Simulation summary

Calculations on a complex of Si-site vanadium and C-site Cl in 4H-SiC (4H polytype, charge +2, spin 1, on the quasi-cubic site of C and the quasi-cubic site of Si, about C3v symmetry, nucleus: C with 3 Si at 1.84 to 1.85 Å and 1 V at 1.98 Å, 1.98 Å from the atom with the most spin, mean of 3 alike) with HSE06 yield a smallest-magnitude principal value of the ¹³C hyperfine tensor of -7.32 MHz, an intermediate-magnitude principal value of the ¹³C hyperfine tensor of -11.7 MHz, a ¹³C hyperfine principal value A_zz (largest in magnitude) of -12.9 MHz and a core-polarization contribution to the ¹³C isotropic hyperfine coupling constant of 1.15 MHz.

With HSE06, we obtain for the N-Be pair (N_{C}–Be_{C}) in cubic diamond (C) (charge +1, spin 1, about C3v symmetry, nucleus: C with 4 C at 1.49 to 1.55 Å, 1.49 Å from the atom with the most spin, mean of 3 alike) a smallest-magnitude principal value of the ¹³C hyperfine tensor of -3.08 MHz, an intermediate-magnitude principal value of the ¹³C hyperfine tensor of -6.30 MHz, a ¹³C hyperfine principal value A_zz (largest in magnitude) of -6.36 MHz and a core-polarization contribution to the ¹³C isotropic hyperfine coupling constant of -0.40 MHz.